Computed values

Within r2SCAN meta-GGA, ZrWSi (Pnma) is found to have a formation enthalpy of -0.68 eV atom⁻¹. CrV2C3 (P-6m2) was studied in r2SCAN meta-GGA, where its formation enthalpy equals -0.15 eV atom⁻¹. Within r2SCAN meta-GGA, Mn2ScSiC (Cmcm) is found to have a formation enthalpy of -0.45 eV atom⁻¹. Within r2SCAN meta-GGA, InCdMgBiO6 (R3) is found to have a formation enthalpy of -1.65 eV atom⁻¹. CuCo3Si8 (Pm-3m) was studied in r2SCAN meta-GGA, where its formation enthalpy equals -0.30 eV atom⁻¹. Within r2SCAN meta-GGA, YTa2N4 (Cmcm) is found to have a formation enthalpy of -1.57 eV atom⁻¹. Within r2SCAN meta-GGA, PdMgP (F-43m) is found to have a formation enthalpy of -0.56 eV atom⁻¹. Within r2SCAN meta-GGA, Ta4LiON2 (R-3m) (ISPIN = 1) is found to have a formation enthalpy of -1.03 eV atom⁻¹. Within r2SCAN meta-GGA, Al2Fe6H (Fm-3m) is found to have a formation enthalpy of -0.16 eV atom⁻¹. Ca4PtPb3 (P4/mmm) was studied in r2SCAN meta-GGA, where its formation enthalpy equals -0.72 eV atom⁻¹. Within r2SCAN meta-GGA, BeZnGa4SnGeP8 (P-42m) is found to have a formation enthalpy of -0.41 eV atom⁻¹. SrBeSiO4 (P4122) was studied in r2SCAN meta-GGA, where its formation enthalpy equals -3.04 eV atom⁻¹. Zn6P3N (P42/nmc) was studied in r2SCAN meta-GGA, where its formation enthalpy equals -0.18 eV atom⁻¹. Within r2SCAN meta-GGA, ZnOsHf2 (P21/m) is found to have a formation enthalpy of -0.40 eV atom⁻¹. Within r2SCAN meta-GGA, Ni3W2P (R-3m) is found to have a formation enthalpy of -0.24 eV atom⁻¹. Within r2SCAN meta-GGA, Ti3Ga4O12 (C2/m) is found to have a formation enthalpy of -2.67 eV atom⁻¹. Ga15InCdHg7O32 (R3m) was studied in r²SCAN+rVV10, where its formation enthalpy equals -1.65 eV atom⁻¹. Within r2SCAN meta-GGA, Th2Zr2Ir (I4/mmm) is found to have a formation enthalpy of -0.24 eV atom⁻¹. Within r²SCAN+rVV10, BiZr8Sc (Cmmm) is found to have a formation enthalpy of -0.11 eV atom⁻¹. YO (R-3m) was studied in r2SCAN meta-GGA, where its formation enthalpy equals -3.14 eV atom⁻¹. Within r2SCAN meta-GGA, In3ClF2 (P213) is found to have a formation enthalpy of -1.50 eV atom⁻¹. Ta2TiY2PbO12 (P-1) was studied in r2SCAN meta-GGA, where its formation enthalpy equals -3.07 eV atom⁻¹. Ti3CN (P3m1) was studied in r²SCAN+rVV10, where its formation enthalpy equals -1.27 eV atom⁻¹. Within rev-vdW-DF2, orthorhombic MgB12C2 is found to have a formation enthalpy of -0.18 eV atom⁻¹. Within r2SCAN meta-GGA, MgS2 (Pa-3) is found to have a formation enthalpy of -1.11 eV atom⁻¹. AlGaZn2Ir4 (P4/mmm) was studied in DFT (PBEsol), where its formation enthalpy equals -0.46 eV atom⁻¹. LiGe2N3 (Cmc21) was studied in r2SCAN meta-GGA, where its formation enthalpy equals -0.43 eV atom⁻¹. CrVTa (Imma) was studied in r2SCAN meta-GGA, where its formation enthalpy equals -0.10 eV atom⁻¹. Within r2SCAN meta-GGA, AlZnMgNaS4 (I-4) is found to have a formation enthalpy of -1.32 eV atom⁻¹. Nb2LuRb3O8 (P-3m1) was studied in r2SCAN meta-GGA, where its formation enthalpy equals -2.83 eV atom⁻¹. Rh18Os2Zr2Mg4Y13Na (P4/mmm) was studied in r2SCAN meta-GGA, where its formation enthalpy equals -0.67 eV atom⁻¹. Within r2SCAN meta-GGA, Hf7SiO16 (F-43m) is found to have a formation enthalpy of -3.62 eV atom⁻¹.